DFT results

SiCl<sub>4</sub> on clean RuAl(110) (adsorbed without dissociation, 1.00/nm²) was studied in r2SCAN+rVV10 (remark: this method missed its lab check; at best metastable, as a reacted form is lower in r2SCAN+rVV10), where its E<sub>ads</sub> (negative for stable adsorption) equals -0.87 eV. Within RPBE-D3//r2SCAN+rVV10, adsorbed NbCl<sub>5</sub> on a fluorinated monoclinic HfO<sub>2</sub> (-111) surface carrying 18.3 F atoms per nm² (adsorbed without dissociation, 0.76/nm²) (remark: not checked against measurements; partly dissociated, with a bond stretched by over 18%; the surface is metastable, as it has a lower form; a bond of the surface opens) is found to have an E<sub>ads</sub> (negative for stable adsorption) of -1.13 eV.